Compound; Method; Remark; log₁₀ of the rate coefficient in cm³ molecule⁻¹ s⁻¹ at 100 °C in the high-pressure limit; log₁₀ of the rate coefficient in cm³ molecule⁻¹ s⁻¹ at 200 °C in the high-pressure limit; log₁₀ of the rate coefficient in cm³ molecule⁻¹ s⁻¹ at 300 °C in the high-pressure limit; log₁₀ of the rate coefficient in cm³ molecule⁻¹ s⁻¹ at 400 °C in the high-pressure limit
gas-phase addition of HF to RuO4 to form RuO3(OH)F; transition-state theory with Eckart tunneling on PBE0-D3(BJ)//ωB97X-D3(BJ); "not checked against measurements; may be far slower at low pressure"; -27.1; -24.0; -22.0; -20.5